DFT results

ωB97M-V//ωB97X-D3(BJ) gives the gas-phase ion-pair formation e⁻ + BMe2(OH2) → BMe(OH2)⁺ + CH3⁻ + e⁻ (remark: not checked against measurements) a thermochemical threshold energy at 0 K of 9.58 eV.
r²SCAN predicts that an O atom (neighbours Zn at 2.00 Å (which has 4 O), In at 2.07 Å (5 O), In at 2.18 Å (6 O), In at 2.20 Å (4 O); 2.6 Å from the defect) at an O vacancy (charge +1; the missing O was bonded to 2 In and 2 Zn; nearest metals Zn at 2.0 Å, In at 2.1 Å, In at 2.4 Å, Zn at 2.8 Å and In at 3.4 Å) in amorphous InGaZnO_x (In/Ga/Zn molar ratio 2/1/3) (remark: not checked against measurements; a learned potential made the glass; it may ionize in a larger cell; this form is never the stable one in HSE06) has an isotropic ¹⁷O hyperfine coupling of -60.0 MHz, a principal ¹⁷O hyperfine value (smallest in size) of -51.2 MHz, a principal ¹⁷O hyperfine value (middle in size) of -51.6 MHz and a principal ¹⁷O hyperfine value (largest in size) of -77.2 MHz.
TASK on r2SCAN geometries gives Si3Ge (P-4m2) doped with aluminum to 7.5×10²⁰ cm⁻³ (6.25% of the germanium sites) (ordered alloy, periodic dopants in charge state q = 0, undoped lattice parameters from r2SCAN, w/o SOC) (remark: the same calculation in HSE06 missed its lab check) an optical effective mass of the holes of 0.322 m_e and a unscreened plasma energy of 1.80 eV.
B2GP-PLYP-D3(BJ)//ωB97X-D3(BJ) gives gaseous WF6 (name: tungsten hexafluoride) (remark: not checked against measurements; an electronic state is unsure) a vertical ionization energy of 15.84 eV.
B2GP-PLYP-D3(BJ)//ωB97X-D3(BJ) predicts that the gas-phase dissociative ionization e⁻ + SiH2(iBu) → SiH(iBu) + H⁺ + 2 e⁻ (remark: not checked against measurements) has a thermochemical threshold energy at 0 K of 16.45 eV.
PBEsol gives wurtzite Al0.75Sc0.25N with B on 8.33% of the cation sites ((0001) film at -1% biaxial strain, one quasi-random Al32Sc12B4N48 cell, lowest unconstrained path found for polarization reversal in 48 formula units) (remark: not checked against measurements) a switching barrier of 51.9 meV per formula unit.
PBE0-D3(BJ) gives gaseous [Sb(OH)3]2 a dipole moment of 3.34 D, a HOMO energy of -7.47 eV, a calculated HOMO-LUMO gap of 6.52 eV, a zero-point energy of 218.9 kJ/mol, a standard entropy at 298 K of 481 J/(mol K) and a harmonic wavenumber of the strongest infrared band of 3594 cm-1.
harmonic transition-state theory on r2SCAN+rVV10//rev-vdW-DF2 gives the dissociation step *AlH(CH3)F → *AlHF + *CH3 on the (110) facet of RhAl terminated by both Al and Rh (remark: the same calculation in rev-vdW-DF2 missed its lab check on barriers; a bond is so stretched that an adsorbate may be little more than its pieces) a log10 of the backward rate constant in s⁻¹ (300 °C, per site at unit coverages) of 8.4.